Simulation summary

formula  case  theory  remark  result
bare (001) surface of monoclinic HfO2  surface O atom (bonded to 2 Hf, and to Hf of the adsorbate; 0.2 Å above the adsorbate-free surface's top heavy atom) beside intact adsorbed HfCl4, adsorbed at a surface density of 0.95 × 10¹⁴ per cm²  HSE06 ΔSCF on r2SCAN+rVV10 geometries  its lab check passed, but had no case like this; the surface is metastable, as it has a lower form; partly dissociated, with a bond stretched by over 18%; a bond of the surface opens  O 1s BE (vs. E_vac of the adsorbate-free surface, one-point calibration to experiment) 536.15 eV; O 1s CLS relative to the substrate component 0.11 eV
α-cristobalite SiO2(101) with 2.4 OSiMe3 and 2.4 OH per nm²  O atom (in a molecule with no bond to the surface; bonded to H and C; donating an H bond to O) of intact adsorbed EtCOOH, coverage 0.61 per nm²  r2SCAN ΔSCF on r2SCAN+rVV10 geometries  its lab check passed, but had no case like this; one of several forms of this termination; at best metastable, as a reacted form is lower  O 1s BE (vs. E_vac of the adsorbate-free surface, one-point calibration to experiment) 538.42 eV; O 1s CLS relative to the substrate component 1.15 eV; O 1s BE shift from the substrate line (initial-state part only) 0.94 eV; core-hole screening contribution to the O 1s BE shift relative to the substrate signal 0.21 eV
hydroxylated wurtzite ZnO(10-10) (OH_t 3.0 nm⁻², OH_br 3.0 nm⁻², H2O 3.0 nm⁻²)  surface O atom (bonded to H and Zn, and to Hf of the adsorbate; accepting an H bond from O; 0.1 Å above the adsorbate-free surface's top heavy atom) beside the adsorbed product of the step O-H* + Hf(NEtMe)4 → O-Hf(NEtMe)3* + HNEtMe, adsorbed at a surface density of 0.75 × 10¹⁴ per cm²  HSE06 ΔSCF on r2SCAN+rVV10 geometries  its lab check passed, but had no case like this; the product may have lower forms  O 1s BE (vs. E_vac of the adsorbate-free surface, one-point calibration to experiment) 536.51 eV; O 1s CLS relative to the substrate component 1.56 eV
hydroxylated α-Al2O3(0001) termination with 15.3 μ-OH/nm²  surface O atom (bonded to H and 2 Al, and to In of the adsorbate; donating an H bond to O; level with the adsorbate-free surface's top heavy atom) beside intact adsorbed In(NMe2)3, adsorbed at a surface density of 0.73 × 10¹⁴ per cm²  HSE06 ΔSCF on r2SCAN+rVV10 geometries  its lab check passed, but had no case like this  O 1s BE (vs. E_vac of the adsorbate-free surface, one-point calibration to experiment) 536.05 eV; O 1s CLS relative to the substrate component 1.90 eV